Calculated properties

- an N dangling bond (backed by three Ga) near the interface of SiO2 on the polar faces of GaN, 0.8 Å into the GaN from interface 2, the N face, (000-1), of GaN against SiO2, total charge 0, reaction: N• + H2 → N-H + H: r²SCAN+rVV10 (remark: one path at one site in one model; the reactants have a lower arrangement; not checked against measurements) initial-state energy relative to the isolated neutral dangling bond and gas-phase H2 0.47 eV
- Na–Bi pair (neutral atoms, isolated), lowest-lying state found, measured from the free-atom dissociation limit: scalar-relativistic ωB97M-V (remark: not checked against measurements) pair potential V(r) at r = 0.25 Å 8712.6 eV, pair potential V(r) at r = 0.3 Å 5612.0 eV, pair potential V(r) at r = 0.35 Å 3797.9 eV, pair potential V(r) at r = 0.4 Å 2665.9 eV, pair potential V(r) at r = 0.45 Å 1914.6 eV, pair potential V(r) at r = 0.5 Å 1398.1 eV
- a-InGaO (In:Ga = 1:1), hydroxyl's O at interstitial H (charge -1; with two electrons trapped on metals): HSE06 ΔSCF on r²SCAN geometries (remark: a learned potential made the glass; without the cell's charged background, about 0.2 eV higher per unit of positive charge; some sites may ionize in a larger cell; some sites aren't minima in HSE06; most sites include a lasting rearrangement of the glass; most sites are probably less stable than at charge +1) average O 1s binding energy shift of 16 sites with respect to the O average in the defect-free film 0.92 eV, minimum ΔEB(O 1s) over 16 sites, referenced to the mean for O in the defect-free film 0.26 eV, XPS binding-energy shift of O 1s from the oxygen average in the defect-free film (highest value among 16 sites) 2.24 eV, O 1s core-level binding energy shift relative to the O average in the defect-free film, averaged over the 3 sites bonded to 2 In and 1 Ga 0.99 eV, O 1s XPS binding-energy shift from the element's average in the defect-free film (mean over the 4 sites 3-fold coordinated by In) 0.92 eV, O 1s core-level binding energy shift relative to the O average in the defect-free film, averaged over the 3 sites bonded to 1 In and 1 Ga 0.91 eV
- AlH2(CH3) adsorbed on the Al/Sc termination of Al3Sc(111): optB88-vdW//rev-vdW-DF2 (remark: the same calculation in rev-vdW-DF2 missed its lab check; some starts fell apart, so it may be short-lived) energy of adsorption (negative = exothermic) -1.92 eV, formation energy, ΔE_form, using solid Al, CH4 gas and H2 gas as references -0.51 eV
- reaction NH2(a) → NH(a) + H(a) on PtSi(011), Si termination, b < a < c axis convention: RPBE//rev-vdW-DF2 (remark: not checked against measurements; the surface itself rearranges) energy of reaction with all species adsorbed separately 0.81 eV
- rock salt Ga0.75Sc0.25N with B on 4.17% of the cation sites, stress-free, one quasi-random Ga34Sc12B2N48 cell: r²SCAN+rVV10 (remark: this method missed its lab check) energy above the wurtzite phase 449.5 meV per formula unit
- gaseous CF3COF, name: trifluoroacetyl fluoride: binary-encounter-Bethe (BEB) theory on Hartree-Fock orbitals with an ωB97M-V threshold (remark: not checked against measurements) total ionisation cross section σ_ion for 15 eV electrons 0.0916 Å², total ionisation cross section σ_ion for 20 eV electrons 0.504 Å², total ionisation cross section σ_ion for 30 eV electrons 2.52 Å², total ionisation cross section σ_ion for 50 eV electrons 5.26 Å², total ionisation cross section σ_ion for 70 eV electrons 6.58 Å², total ionisation cross section σ_ion for 100 eV electrons 7.30 Å²
- 4H-carborundum, pair made of a carbon-on-silicon antisite and the silicon vacancy, 4H polytype, charge -2, spin 1, on the hexagonal site of Si and the quasi-cubic site of Si, about C1 symmetry, nucleus: C with 4 Si at 1.87 to 1.90 Å, 2.92 Å from the atom with the most spin, mean of 2 alike: HSE06 ¹³C Fermi contact term a 10.5 MHz, dipolar ¹³C hyperfine coupling constant T (A∥ = a_iso + 2T) 1.73 MHz, Voronoi spin population of the atom 0.032 electrons, s contribution to the site's PAW-sphere spin magnetisation 0.003 electrons, PAW-sphere p spin population of the atom 0.017 electrons
- amorphous In-Ga-Zn oxide (In:Ga:Zn = 3:1:1), In atom (with a share of the trapped electrons; neighbours O at 2.17, 2.17, 2.18 and 2.40 Å; nearest metal Zn at 2.75 Å; 1.66 Å from the defect) at an O vacancy (charge 0; the missing O was bonded to 2 In and 2 Zn; nearest metals In at 1.7 Å, Zn at 2.1 Å, In at 2.2 Å, Zn at 2.6 Å and Ga at 3.2 Å): r2SCAN (remark: a learned potential made the glass) change in atomic-sphere s occupancy Δns (same atom, with the defect minus without) 0.14
- a-InGaZnO4 obtained at a quenching rate of 3 K ps⁻¹, O atom (neighbours Zn at 1.92 Å (which has 4 O), Zn at 1.95 Å (5 O), In at 2.33 Å (5 O)), pristine, quenched model 2, 1 eV broadening, energies calibrated against the measured ZnO peak: r²SCAN with a full core hole (remark: not checked against measurements; a learned potential made the glass) peak absorption cross section at the oxygen K edge (1st peak out of 3) 0.99 Mb, absolute height of the 2nd of 3 peaks in the oxygen K-edge absorption spectrum 0.51 Mb, O K-edge absorption cross section at the 3rd of 3 peaks 0.54 Mb
- gas-phase reaction Sc(hmds)3 → Sc(hmds)2 + hmds, hmds: bis(trimethylsilyl)amido: a collision-limit estimate on ωB97M-V//PBE0-D3(BJ) (remark: not checked against measurements) upper-bound log10 k(p→∞) at 200 °C, with k in s⁻¹ -30.0, upper-bound log10 k(p→∞) at 300 °C, with k in s⁻¹ -20.8, upper-bound log10 k(p→∞) at 400 °C, with k in s⁻¹ -14.3
- beta-gallia, interstitial nitrogen atom, M_tot = 1 μ_B at q = 0, M_tot = 0 μ_B at q = -1, metastable state at q = 0: r2SCAN (remark: the host also self-traps holes; such energies were too low in their lab check) vertical emission energy for recombination of a valence band hole with the defect in charge state -1 0.57 eV
- gas-phase reaction TaI5 + H2O → TaI4(OH) + HI: ωB97M(2)//PBE0-D3(BJ) (remark: not checked against measurements; the barrier from the reactants' complex may be much higher) ΔH^‡ at 298 K for one step, referenced to isolated reactants 20.7 kJ mol⁻¹
- elementary step *Al(acac)(CH3)2 → *Al(CH3)2 + *acac on CoAl(110) (Al/Co-terminated), acac: acetylacetonate: r²SCAN+rVV10//rev-vdW-DF2 (remark: the same calculation in rev-vdW-DF2 missed its lab check; the program warned about an electronic state; only an estimate, as no saddle converged; the slab's lower magnetic state isn't used) energy barrier for the surface reaction from the adsorbed initial state 1.02 eV, apparent activation energy relative to the gas-phase reactant -1.40 eV
- La,Nb-codoped polar orthorhombic ZrO2 (Pca2₁) with 12.5% La and 12.5% Nb on the cation sites, stress-free, one SQS (Zr24La4Nb4O64), homogeneous switching, polar layers become spacers and spacers become polar: r²SCAN+rVV10 (remark: not checked against measurements; the polar phase is strongly distorted) energy of the polarization-reversed state with respect to the starting state, for a fixed dopant arrangement -7.0 meV per formula unit, Ps = ΔP/2 along the c axis 37.8 μC/cm²
- (O2)_i in a-InZnO (In:Zn = 1:2): r2SCAN (remark: a learned potential made the glass; not checked against measurements, and a related check on crystals missed) standard deviation over sites beside voids of the effective correlation energy U 0.40 eV